DFT results

NbP (I41md), -2% biaxial strain in the (001) plane; GGA-PBEsol; E_strain 15.03 meV/atom; average in-plane normal stress (+ tensile, − compressive) -7.719 GPa
MgZnGeO4 (No. 74), +1% [100] uniaxial strain; rigid-ion Morse (force field); E_strain 0.851 meV/atom; axial stress under uniaxial loading (tensile positive) 2.620 GPa
Li2VBiO6 (No. 146), +1% (0001) biaxial strain; PET-OMAD-S (machine-learned potential); E_strain 1.730 meV/atom; average in-plane normal stress (+ tensile, − compressive) 2.525 GPa
Ba2ZrTiO6 (No. 225), +4.5% biaxial strain in (001), no Poisson relaxation; GGA-PBE; E_strain 55.56 meV/atom; average in-plane normal stress (+ tensile, − compressive) 12.83 GPa